Compound, Space group, Case, Functional, Result
KAu3O2, "P-3m1, #164", -, DFT (PBE), lowest optical-branch frequency at the BZ center (negative for an imaginary mode) 10.60 cm^-1; mean electronic dielectric constant ε∞ 4.603; static refractive index n(0) averaged over directions 2.145
Pd4Ni3, "R-3m, #166", -, MEAM (force field), lowest optical-branch frequency at the BZ center (negative for an imaginary mode) 46.40 cm^-1
W6PtCu, "Pm-3, #200", -, EAM (force field), lowest optical-branch frequency at the BZ center (negative for an imaginary mode) 108.9 cm^-1
GeTi3O8, "P312, #149", "ε_[0001] = -4.5%, uniaxial", GFN1-xTB (tight binding), lowest optical-branch frequency at the BZ center (negative for an imaginary mode) -79.78 cm^-1
L10-ordered MnGa, -, -, r2SCAN meta-GGA, lowest optical-branch frequency at the BZ center (negative for an imaginary mode) 182.8 cm^-1
BiP4TaO10, "Pc, #7", -, MACE-MPA-0 (machine-learned potential), lowest optical-branch frequency at the BZ center (negative for an imaginary mode) 25.00 cm^-1
NaAsF4, "R-3m, #166", -, DFT-LDA, lowest optical-branch frequency at the BZ center (negative for an imaginary mode) -178.3 cm^-1
B2NP, R3m, -, DFT (PBE), lowest optical-branch frequency at the BZ center (negative for an imaginary mode) 296.8 cm^-1; mean electronic dielectric constant ε∞ 7.777